When rhombohedral BiZnPTe (R3̄m) (+1% biaxial strain in the (0001) plane) is calculated with DFT (LDA), the computed Eg^dir is 0.449 eV.